{"compound": "alpha-Al2O3", "space_group": "R-3c", "system": "C on O's site next to Ga on Al's site, charge +1, spin 1/2, about C1 symmetry, nucleus: Ga with 5 O at 1.89 to 2.11 Å and 1 C at 2.01 Å, part of the defect, 2.01 Å from the atom with the most spin", "method": "hybrid DFT (HSE06)", "remark": "this charge is never the stable one; the isotropic part lacks core polarization", "gallium-69 contact hyperfine constant [MHz]": 151, "⁶⁹Ga anisotropic hyperfine parameter b (A∥ = a + 2b) [MHz]": 16.7}
{"compound": "bulk ZnTe (F-43m) in which 3.12% of the tellurium sites are occupied by iodine (impurity density 5.6×10²⁰ cm⁻³)", "system": "ordered neutral dopants, r2SCAN+rVV10 lattice parameters of the pristine host, spin-orbit coupling neglected", "method": "LAK on r2SCAN geometries", "remark": "the same calculation in HSE06 missed its lab check; the sampled k-points may miss some valleys", "EF relative to the VB edge [eV]": 2.617, "doping-induced increase in optical bandgap [eV]": 0.528, "optical effective mass of electrons m*_opt [m0]": 0.263, "plasma energy Ep without background dielectric screening [eV]": 1.71}
{"compound": "amorphous gallium zinc oxide with an atomic Ga:Zn ratio of 5:1", "system": "O atom (bonded to 2 Ga and 1 Zn; 3.24 Å from the defect) at an O vacancy with one H 2.8 Å away (charge -1; as H on metal; the missing O was bonded to 3 Ga; the metals nearest to the vacant site are Ga at 1.5 Å, Ga at 1.6 Å, Ga at 2.3 Å, Ga at 2.9 Å and Ga at 3.1 Å)", "method": "HSE06 on r2SCAN geometries", "remark": "such values missed their lab check; a learned potential made the glass; metals trap two of the electrons", "electric quadrupole coupling constant C_Q of the O-17 nucleus [MHz]": 4.70}
{"compound": "4L MoSe₂ (AbA/CaC/AbA/BaB)", "system": "sites labeled bottom to top, uppercase for anions and lowercase for cations", "method": "rev-vdW-DF2", "remark": "not checked against measurements; sensitive to the choice of valence shells", "interlayer binding energy per interface [meV Å⁻²]": 22.73}
{"compound": "paired Nb_W and P_S substitutionals at adjacent sites in free-standing monolayer 2H-WS₂", "method": "rev-vdW-DF2", "favored charge state with the Fermi energy at the gap centre [e]": -1}
{"compound": "heavily O-doped GaAlAs₂ (P-4m2) with 1.56% substitution on the As sublattice (3.4×10²⁰ cm⁻³)", "system": "ordered alloy, periodic array of neutral dopants, at the undoped r2SCAN lattice, site symmetry mm2, no spin-orbit coupling", "method": "LAK on r2SCAN geometries", "remark": "not checked against measurements; another form is close in energy, and other methods may prefer it", "doped-to-undoped conduction band velocity ratio at the filling level for one electron per dopant, corrected for supercell band folding": 0.96, "unfolded conduction band (CB) weight at the Fermi level for an electron density equal to the dopant density [%]": 84, "O character of the conduction band at the Fermi level corresponding to one electron per dopant [%]": 0.5, "percentage contribution of the replaced atom to the undoped conduction band, at the level it would fill to if each dopant gave one electron [%]": 0.6}
{"compound": "(001)-oriented polar orthorhombic Hf₀.₅Zr₀.₅O₂ (space group Pca2_1) between short-circuited titanium-terminated TiN(111) electrodes", "system": "8 cation planes thick, ordered alloy, rock-salt TiN strained to fit the film, abrupt single-domain model, polarization counted from cubic fluorite, with 1/2 H added for each outermost cation at its top interface, at the top electrode", "method": "r2SCAN+rVV10", "remark": "this method missed its lab check; includes any change in the interface's bonding", "ΔΦB for electrons (P away from electrode − P toward electrode) [eV]": -0.47, "effective screening length λ_eff [Å]": -0.039}
{"compound": "polar orthorhombic Pca2_1 phase of HfO₂ with 12.5% of its cations replaced by Y clustered on neighbouring sites and 3.12% of its O sites vacant for charge compensation", "system": "σ = 0, Hf₂₈Y₄O₆₂ supercell", "method": "HSE06 on r2SCAN+rVV10 geometries", "remark": "not checked against measurements", "calculated electronic band gap (counting any defect levels) [eV]": 5.62}
{"compound": "a-InGaZnO (In:Ga:Zn = 1:4:1)", "system": "O atom (bonded to 2 In and 1 Zn; 3.62 Å from the defect) at interstitial H (charge +1; as a hydroxyl; nearest metals Ga at 2.3 Å, Zn at 2.3 Å, Ga at 2.4 Å, Ga at 2.5 Å and In at 2.8 Å)", "method": "DFT (r2SCAN)", "remark": "such values missed their lab check; a learned potential made the glass", "electric quadrupole coupling constant C_Q of the O-17 nucleus [MHz]": 5.02, "asymmetry parameter of the nuclear quadrupole interaction": 0.52}
{"compound": "single Zr atom adsorbed on Pd(111)", "method": "transition-state theory on r2SCAN+rVV10 with PBEsol's prefactor", "remark": "this method missed its lab check on barriers; the program warned about an electronic state; the slab's magnetism may be an artefact", "single-path hopping rate in the most favorable direction at 25 °C [s⁻¹]": 2.7e+10, "single-path hopping rate in the most favorable direction at 100 °C [s⁻¹]": 6.9e+10}
{"compound": "ZnO (wurtzite), Cd content 8.33% of cation sites", "system": "(0001) film, -2% biaxial strain, one Zn₄₄Cd₄O₄₈ SQS", "method": "DFT-LDA", "remark": "not checked against measurements", "electromechanical coupling coefficient k_t² [%]": 5.0}
{"compound": "OH/H-terminated Ge(100)-(2×1) (one of each per dimer, all OH on the same side of the dimer row)", "system": "Si atom (in Cl5Si2; bonded to 3 Cl and Si) of the adsorbed product of the step O-H* + Si2Cl6 → O-Si(SiCl3)Cl2* + HCl (SiCl3 = trichlorosilyl), 0.78 nm⁻² coverage", "method": "r2SCAN on r2SCAN+rVV10 geometries", "remark": "the product may have lower forms", "Bader atomic charge q(Si) in the electronic ground state [e]": 2.06, "Bader atomic charge q(Si) in the core-hole final state, hole charge counted [e]": 1.37, "number of electrons gained by the adsorbate on core-hole formation from Bader analysis, which overestimates the charge transfer": 0.12}
{"compound": "the reaction Al(CH3CH(CH2)CH3)2(EtCp)* → Al(CH3CH(CH2)CH3)2* + (EtCp)* on Al/Ir-terminated IrAl(110)", "method": "RPBE//rev-vdW-DF2", "remark": "an adsorbate's ring lies on the surface, and has nearly left its metal; no saddle was found on the path", "energy of the highest point on the proposed path relative to the adsorbed reactant [eV]": 0.10}
{"compound": "hexagonal La2O3", "space_group": "P-3m1", "system": "Zn on La's site, charge 0, spin 1/2, about Cs symmetry, nucleus: O with 1 Zn at 2.01 Å and 3 La at 2.43 to 2.53 Å, 3.11 Å from the atom with the most spin, mean of 2 alike", "method": "DD-PBE0 on HSE06 geometries", "remark": "a lower, rearranged state exists", "¹⁷O isotropic hyperfine coupling constant [MHz]": -3.27, "axial component of the ¹⁷O hyperfine tensor, (A∥ − A_iso)/2 [MHz]": -5.25, "¹⁷O CQ [MHz]": -2.83, "local spin population from Voronoi analysis [electrons]": 0.029}
{"compound": "an O vacancy near the interface of monoclinic HfO2(001) on amorphous SiO2", "system": "6.0 Å into the amorphous SiO2 from interface 1, total charge 0, reaction: Si-Si + HCl → Si-Cl + H-Si", "method": "DFT (r2SCAN)", "remark": "one path at one site in one model; the reactants have a lower arrangement; not checked against measurements", "activation barrier in the forward direction [eV]": 1.18, "energy difference between final and initial states, E_f − Ei [eV]": -0.73}
{"compound": "α-cristobalite SiO₂(101) with a single-silanol density of 4.9 nm⁻²", "system": "band of the Zr-O stretch of O bonded to Hf and Zr (mixed with the Hf-O stretch of O bonded to Hf and Zr; one mode per cell) at the reacting site after the step Hf-O-H* + ZrCl4 → Hf-O-ZrCl3* + HCl (earlier: HfCl4 binds at O-H and loses Cl as HCl, then H2O replaces the grafted group's Cl with OH, releasing HCl (three times)), 1.6 nm² surface cell", "method": "r2SCAN+rVV10", "remark": "not checked against measurements; the product may have lower forms; less sure, as it couples to atoms that were held", "out-of-plane IR intensity per cell [km/mol]": 21}